formula  symmetry  case  theory  remark  result
Ag1 Ga2 W1  P4/mmm, no. 123  -  GGA-PBEsol  without LO-TO splitting  maximum zone-center phonon frequency (no LO-TO splitting) 222 cm⁻¹
Fe4 Ta1 Ti1  F4̄3m, no. 216  at the lattice parameters of HfTiFe₄  AM05  -  net magnetic moment μ 0.95 μB/atom